According to r²SCAN+rVV10 with dielectric-dependent hybrid r²SCAN band edges, GaAs(110) deposited on AlInAs₂(112) [zincblende (110)], lattice match 2 (remark: not checked against measurements) has an Ev(film) - Ev(substrate) of 0.20 eV and an Ec(film) - Ec(substrate) of -0.04 eV.
According to HSE06, InP(100) deposited on AlGaAs₂(001) [zincblende (100)], lattice match 4 (remark: not checked against measurements) has an Ev(film) - Ev(substrate) of -0.23 eV and an Ec(film) - Ec(substrate) of -0.60 eV.
At the r²SCAN with HSE06 band edges level, the WN–GaAs(001) interface (remark: this method failed its lab check) shows a Schottky barrier Φn of 0.38 eV and a Schottky barrier Φp of 0.85 eV. When WN on GaAs is measured, the Schottky barrier for electrons is 0.84 eV (n-type).
According to r²SCAN with HSE06 band edges, the Cr₃Si–CdZnTe₂(001) interface (remark: this method failed a lab check: a barrier's change between two contacts on one III–V crystal; this method failed a lab check: a barrier's change between two nitrides or other such compounds on Si or Ge) has a Schottky barrier Φn of 0.88 eV and a Schottky barrier Φp of 0.59 eV.